Simulation summary

Task: estimate the HSE result for an N vacancy plus H close to the interface between SiO2 and a polar face of GaN (5.9 Å into the GaN from interface 2, the N face, (000-1), of GaN against SiO2) (remark: one site in one model; the passivant doesn't stay bonded at the defect; this method missed its lab check).
Answer: transition level above valence band of GaN (+2/0) 2.25 eV

Task: estimate the r²SCAN result for an O vacancy plus H close to the interface between Al2O3 and the (0001) face of GaN (2.7 Å into the amorphous Al2O3 from interface 1, the Ga face, (0001), of GaN against Al2O3) (remark: one site in one model; one charge is only metastable; includes a wider rearrangement of the stack; the same calculation in HSE06 missed its lab check).
Answer: transition level above valence band of GaN (+1/-1) 3.00 eV and transition level above valence band of GaN (0/-1) 2.48 eV

Q: What does r²SCAN give for nitrogen vacancy (V_N) in the vicinity of the HfO2/GaN(0001) interface (1.5 Å into the GaN from interface 1, the Ga face, (0001), of GaN against HfO2, at a site bonded to 4 Ga) (remark: one site in one model; the defect moves or rebonds away from this site; includes a wider rearrangement of the stack; not converged with the cell's size; the same calculation in HSE06 missed its lab check)?
A: The transition level above valence band of GaN (+3/+1) is 1.07 eV.

Task: estimate the HSE result for Ga vacancy (V_Ga) near the heterojunction of pseudomorphic Al0.25Ga0.75N with GaN(0001) (6.1 Å into the Al0.25Ga0.75N from interface 2, the N face, (000-1), of GaN against Al0.25Ga0.75N, at a site bonded to 4 N) (remark: one site in one model; a metastable level; a broken-symmetry spin state; this method missed its lab check).
Answer: transition level above valence band of GaN (+1/0) 0.60 eV, transition level below conduction band of GaN (+1/0) 2.61 eV, transition level above valence band of Al0.25Ga0.75N (+1/0) 0.87 eV and transition level below conduction band of Al0.25Ga0.75N (+1/0) 2.84 eV